Compound & Case & Functional & Remark & Result \\
\hline
gas-phase ion-pair formation e⁻ + Nb(OMe)3 → Nb(OMe)2⁺ + OCH3⁻ + e⁻ & - & CCSD(T)//ωB97X-D3(BJ) & not checked against measurements & thermochemical threshold energy at 0 K 9.53 eV \\
dissociation of adsorbed BHCl$_{2}$ into adsorbed BCl$_{2}$ and H on Rh(100) & - & harmonic transition-state theory on RPBE//rev-vdW-DF2 & the saddle is mainly another motion than the bond's breaking; further bonds break past the saddle & log10 of the forward rate constant in s⁻¹ (200 °C) 12.7; log10 of the forward rate constant in s⁻¹ (300 °C) 12.7; log10 of the forward rate constant in s⁻¹ (400 °C) 12.7; log10 of the backward rate constant in s⁻¹ (300 °C, per site at unit coverages) 10.1; log10 of the reaction probability per collision from the gas (300 °C) 0.0 \\
amorphous In-Zn oxide (In:Zn = 2:1) & O atom (bonded to 3 In and 1 Zn at 2.07 to 2.25 Å), defect-free, quenched sample 3 & r²SCAN with semicore states & such values missed their lab check; a learned potential made the glass & quadrupole coupling C_Q of ¹⁷O -2.27 MHz \\
bare cobalt (0001) substrate & band of the antisymmetric Co-O stretch of O bonded to three Co (2 modes per cell) at the reacting site after the step MoO2Cl2 → MoOCl2* + O*, computational cell 0.8 nm² in area & DFT-PBEsol & the product may have lower forms & mean length of the stretching bonds 1.830 Å \\